{"compound": "C-type yttrium oxide", "system": "Zr_Y–V_O complex, defect charge 0, S = 1/2, Y position (6 × O, d_avg = 2.28 Å), ~C1 point symmetry", "method": "HSE06", "N↑ − N↓ summed over all O atoms [electrons]": 0.32, "N↑ − N↓ summed over all Y atoms [electrons]": 0.49, "N↑ − N↓ summed over all Zr atoms [electrons]": 0.19}